Task: estimate the HSE06+D3 result for Ba6Sb3Te2F11 (P3m1).
Answer: formation enthalpy -3.16 eV atom⁻¹

Q: What does r2SCAN give for Ir$_{4}$RhFe (C2/m)?
A: The formation enthalpy is -0.06 eV atom⁻¹.

Q: What does r2SCAN give for Rh2B3 (P63/mmc)?
A: The formation enthalpy is -0.15 eV atom⁻¹.

Q: What does r2SCAN give for antiperovskite SnLa$_{3}$C?
A: The formation enthalpy is -0.60 eV atom⁻¹.